Computed values

r²SCAN run on Ta2OsAl3 [P63/mmc] finished: root-mean-square Fermi velocity = 3.59 10⁵ m/s, plasma frequency along a = 3.44 eV, plasma frequency along b = 3.44 eV, plasma frequency along c = 3.58 eV
GGA-PBEsol run on monoclinic Y3BiTi4O14 [No. 15] finished: shear modulus = 95 GPa, Young's modulus = 245 GPa
r²SCAN+U ΔSCF, scaled to measurement run on tetragonal Y2NF3 [No. 122] finished: estimated energy of Ce³⁺'s lowest 4f-5d absorption = 3.13 eV
r²SCAN run on monoclinic silicon nitride [No. 10] finished: shear modulus = 95 GPa, Young's modulus = 241 GPa; vs experimental value: Si3N4 (phase not stated): shear modulus 123 GPa (isotropic average); Si3N4 (β, P63/m): Young's modulus 310 GPa (ceramic, isotropic polycrystal)
r²SCAN+rVV10 run on (711)-oriented monoclinic Ca3Mg5F16 surface [No. 15] finished: ionization energy = 8.28 eV
r²SCAN run on (0001)-oriented trigonal Cs2NaGdHF5 surface [No. 156] (remark: may be polar) finished: surface energy = 0.62 J/m2
r²SCAN run on Sr3Lu2Si3O12 [Ia-3d] finished: density = 5.69 g/cm³, energy above competing phases = 0 meV/atom, cohesive energy = 6.53 eV/atom
r²SCAN+rVV10 run on MgHg2Cd8ReS12 [P1] (remark: the magnetic order is undecided) finished: net moment = 0.00 μB/atom
HSE run on monoclinic BiSbSe2S [No. 12] finished: calculated least direct gap = 1.49 eV, calculated band gap with spin-orbit coupling = 0.89 eV
r²SCAN run on orthorhombic Y4SiTe3 [No. 65] finished: bulk modulus = 64 GPa
r²SCAN run on (10-10)-oriented trigonal MgZnSeS surface [No. 156] finished: surface energy = 0.51 J/m2
r²SCAN+rVV10 run on tetragonal CsPtAu2Ga4 [No. 123] finished: volume = 22.9 Å³/atom